Simulation summary

At the PBEsol level, diffusion of H along the fcc Ir Σ5 (210)[001] symmetric tilt GB (remark: the same calculation in r2SCAN missed its lab check) shows a segregation energy relative to the most stable site in bulk Ir (negative = favourable) of -0.88 eV.